When a (110) film of Rb<sub>2</sub>TeO<sub>2</sub>F<sub>4</sub> (thickness ≈ 10 Å, indexed as {10-10} in the underlying hexagonal cell, Tl substituted for the outermost Rb) is calculated with DFT (LDA), the EA is 3.9 eV.

When a Zr atom occupying a Ta lattice site (Zr<sub>Ta</sub>) (next to 8 Ta) in PtTa<sub>8</sub> [#69] (1 in every 32 substituted) is calculated with DFT (r2SCAN), the density of states N(E) averaged over approximately E<sub>F</sub> ± 0.4 eV is 0.868 states/eV per atom.

When the (100) surface of SrMg2PtIn [I4mm] (10.9 Å film) is calculated with DFT (r2SCAN), the WF is 3.2 eV.

When a sheet of AlSiTe [R-3m] (2 layers) is calculated with hybrid DFT (HSE06), the ionization energy is 5.1 eV.